| Crystal | Symmetry | Case | Functional | Surface energy σ [J m⁻²] |
|---|---|---|---|---|
| AgCd7 | Fm-3m | (331) surface | r2SCAN | 0.5 |
| HfAsH(11-22) slab | P-6m2, #187 | - | r²SCAN+rVV10 | 1.9 |